DFT results

PBE+U predicts that GdNiTl4 (Cmcm) has a heat of formation of -0.04 eV atom⁻¹.